Computed values

DFT-PBEsol gives ScTlSe2O8 (P-3m1) a formation energy per atom of -1.37 eV/atom.